First-principles data

Ca2Pt4Ga3Ge in P-4m2 was studied in r²SCAN, where its quadrupole coupling size (Ge) equals 24.8 MHz and its highest NQR line (Ge) equals 4.14 MHz.
tetragonal BaNiSi (barium nickel silicide) in P4/nmm was studied in r²SCAN+rVV10, where its quadrupole coupling size (Ni) equals 1.98 MHz, its highest NQR line (Ni) equals 0.991 MHz, its field gradient Vzz (Si) equals 1.44 ×10²¹ V/m² and its field gradient's asymmetry (Si) equals 0.00.
1T-MoS2 was studied in r²SCAN+rVV10, where its quadrupole coupling size (S) equals 6.96 MHz and its highest NQR line (S) equals 3.48 MHz.
Within r²SCAN, LaIr2B2 in Fddd is found to have a quadrupole coupling size (B) of 1.12 MHz and a highest NQR line (B) of 0.636 MHz.
monoclinic ZnSbBO5 in C2/c was studied in r²SCAN, where its quadrupole coupling size (Sb) equals 76.1 MHz, its highest NQR line (Sb) equals 20.5 MHz, its field gradient Vzz (B) equals 0.37 ×10²¹ V/m², its field gradient's asymmetry (B) equals 0.57, its quadrupole coupling size (B) equals 0.367 MHz and its highest NQR line (B) equals 0.193 MHz.
Within r²SCAN+rVV10, tetragonal Ba2RhBiN (barium rhodium bismuth nitride) in P4/mmm is found to have a quadrupole coupling size (N) of 3.20 MHz and a highest NQR line (N) of 2.40 MHz.
Within r²SCAN, trigonal Zr6O (zirconium oxide) in P-31c is found to have a quadrupole coupling size (O) of 0.133 MHz and a highest NQR line (O) of 0.040 MHz.
Ti2TaB4 in Immm was studied in r²SCAN, where its quadrupole coupling size (Ta) equals 927 MHz and its highest NQR line (Ta) equals 197 MHz.
Within r²SCAN, cubic Gd3AlO (gadolinium aluminum oxide) in Pm-3m is found to have a quadrupole coupling size (Al) of 0.496 MHz, a highest NQR line (Al) of 0.149 MHz, a field gradient Vzz (O) of -0.08 ×10²¹ V/m², a field gradient's asymmetry (O) of 0.00, a quadrupole coupling size (O) of 0.052 MHz and a highest NQR line (O) of 0.016 MHz.
Within r²SCAN, monoclinic SrP3N6H in P2_1/c is found to have a quadrupole coupling size (H) of 0.215 MHz and a highest NQR line (H) of 0.171 MHz.
triclinic C6H20CuNiO16 in P-1 was studied in r²SCAN+U+rVV10, where its quadrupole coupling size (Ni) equals 8.85 MHz and its highest NQR line (Ni) equals 4.58 MHz.
Within r²SCAN, Li2GaH5 in I41/amd is found to have a quadrupole coupling size (Ga) of 2.46 MHz and a highest NQR line (Ga) of 1.23 MHz.
Within r²SCAN, monoclinic Sr2Ni2Ir intermetallic in C2/c is found to have a quadrupole coupling size (Ni) of 13.0 MHz and a highest NQR line (Ni) of 7.04 MHz.
tetragonal Zr2Al intermetallic in I4/mcm was studied in r²SCAN, where its quadrupole coupling size (Al) equals 5.39 MHz and its highest NQR line (Al) equals 1.62 MHz.
tetragonal BaPd4Ag8 intermetallic in I4/mmm was studied in r²SCAN, where its quadrupole coupling size (Pd) equals 98.7 MHz and its highest NQR line (Pd) equals 26.1 MHz.
Within r²SCAN, CuGaGeS4 in I-4 is found to have a quadrupole coupling size (Ga) of 1.28 MHz, a highest NQR line (Ga) of 0.640 MHz, a field gradient Vzz (Ge) of -0.27 ×10²¹ V/m², a field gradient's asymmetry (Ge) of 0.00, a quadrupole coupling size (Ge) of 1.29 MHz and a highest NQR line (Ge) of 0.215 MHz.
Within r²SCAN, tetragonal NaBiWTeO8 in I-4 is found to have a quadrupole coupling size (Bi) of 0.675 MHz, a highest NQR line (Bi) of 0.112 MHz, a field gradient Vzz (W) of 6.75 ×10²¹ V/m², a field gradient's asymmetry (W) of 0.00, a field gradient Vzz (Te) of 7.59 ×10²¹ V/m² and a field gradient's asymmetry (Te) of 0.00.
Within r²SCAN, monoclinic Sr2Co2CP2 in C2/m is found to have a quadrupole coupling size (Co) of 34.6 MHz, a highest NQR line (Co) of 7.39 MHz, a field gradient Vzz (C) of -3.28 ×10²¹ V/m², a field gradient's asymmetry (C) of 0.14, a field gradient Vzz (P) of 1.45 ×10²¹ V/m² and a field gradient's asymmetry (P) of 0.97.
tetragonal Ca2Rh4GeAs3 in P-4m2 was studied in r²SCAN, where its quadrupole coupling size (Ge) equals 48.7 MHz and its highest NQR line (Ge) equals 8.11 MHz.
Within r²SCAN+rVV10, monoclinic C21H12OS2 in P2/c is found to have a quadrupole coupling size (S) of 27.2 MHz and a highest NQR line (S) of 13.9 MHz.
Within r²SCAN, BaZn3 in P63/mmc is found to have a quadrupole coupling size (Zn) of 5.05 MHz and a highest NQR line (Zn) of 1.46 MHz.
Within r²SCAN, monoclinic Ca2Pt2Sb (calcium platinum antimonide) in C2/c is found to have a quadrupole coupling size (Sb) of 133 MHz and a highest NQR line (Sb) of 36.8 MHz.
orthorhombic LaNiAl3 intermetallic in Pnma was studied in r²SCAN, where its quadrupole coupling size (Ni) equals 8.54 MHz and its highest NQR line (Ni) equals 4.28 MHz.
hexagonal Zr2PdGa3 intermetallic in P6_3/mmc was studied in r²SCAN, where its quadrupole coupling size (Pd) equals 42.4 MHz, its highest NQR line (Pd) equals 12.7 MHz, its field gradient Vzz (Ga) equals 5.87 ×10²¹ V/m², its field gradient's asymmetry (Ga) equals 0.83, its quadrupole coupling size (Ga) equals 24.3 MHz and its highest NQR line (Ga) equals 13.5 MHz.